Compound & Space group & Method & Result \\
\hline
cubic SrSnO3 & Pm-3m & a calculation of effective masses (r2SCAN on HSE06's structure, without spin-orbit coupling) & hole effective mass in the lightest direction 1.87 m0; largest principal effective mass of holes 1.87 m0; energy separation between the highest and second-highest valence bands at the VBM k-point 0.00 eV; minimum energy separation to the next conduction band for states near the CBM 3.54 eV; minimum splitting between the top two valence bands near the VBM 0.00 eV \\
Tl4CaO3 & R-3m & a calculation of effective masses (r2SCAN on HSE06's structure, without spin-orbit coupling) & hole effective mass in the lightest direction 0.50 m0; largest principal effective mass of holes 1.58 m0; energy separation between the highest and second-highest valence bands at the VBM k-point 0.62 eV; minimum energy separation to the next conduction band for states near the CBM 0.85 eV; minimum splitting between the top two valence bands near the VBM 0.40 eV; r2SCAN mean effective mass m* of the heavier carrier type 0.65 m0 \\
zinc tin nitride (ZnSnN2) & Pmc2_1 & a calculation of effective masses (r2SCAN on HSE06's structure, without spin-orbit coupling) & hole effective mass in the lightest direction 0.79 m0; largest principal effective mass of holes 2.20 m0; energy separation between the highest and second-highest valence bands at the VBM k-point 0.04 eV; minimum energy separation to the next conduction band for states near the CBM 2.47 eV; minimum splitting between the top two valence bands near the VBM 0.00 eV; r2SCAN mean effective mass m* of the heavier carrier type 1.30 m0 \\
strontium gallate (SrGa2O4) & P6_322 & a calculation of effective masses (r2SCAN on HSE06's structure, without spin-orbit coupling) & hole effective mass in the lightest direction 1.79 m0; largest principal effective mass of holes 13.87 m0; energy separation between the highest and second-highest valence bands at the VBM k-point 0.21 eV; minimum same-k energy spacing from the lowest conduction band to the next near the conduction band minimum in r²SCAN 1.77 eV; minimum splitting between the top two valence bands near the VBM 0.00 eV \\
MgBe2As2 & P-3m1 & a calculation of effective masses (r2SCAN on HSE06's structure, without spin-orbit coupling) & hole effective mass in the lightest direction 0.46 m0; largest principal effective mass of holes 1.26 m0; energy separation between the highest and second-highest valence bands at the VBM k-point 0.00 eV; minimum energy separation to the next conduction band for states near the CBM 4.67 eV; minimum splitting between the top two valence bands near the VBM 0.00 eV \\
rosiaite-type strontium metaantimonate & - & a calculation of effective masses (r2SCAN on HSE06's structure, without spin-orbit coupling) & hole effective mass in the lightest direction 3.18 m0; largest principal effective mass of holes 8.01 m0; energy separation between the highest and second-highest valence bands at the VBM k-point 0.42 eV; minimum same-k energy spacing from the lowest conduction band to the next near the conduction band minimum in r²SCAN 2.97 eV; minimum splitting between the top two valence bands near the VBM 0.10 eV \\
SnGeI4 & P2/m & a calculation of effective masses (r2SCAN on HSE06+D3's structure, without spin-orbit coupling) & hole effective mass in the lightest direction 0.64 m0; largest principal effective mass of holes 1.84 m0; energy separation between the highest and second-highest valence bands at the VBM k-point 0.96 eV; minimum energy separation to the next conduction band for states near the CBM 0.43 eV; minimum splitting between the top two valence bands near the VBM 0.44 eV; splitting between the spin-up and spin-down conduction band minima 0.00 eV \\
PdIBr & P2_1/c & a calculation of effective masses (r2SCAN on HSE06+D3's structure, without spin-orbit coupling) & hole effective mass in the lightest direction 1.51 m0; largest principal effective mass of holes 3.97 m0; energy separation between the highest and second-highest valence bands at the VBM k-point 0.19 eV; minimum energy separation to the next conduction band for states near the CBM 0.00 eV; minimum splitting between the top two valence bands near the VBM 0.00 eV; maximum electron or hole effective mass over all directions (r2SCAN) 3.97 m0 \\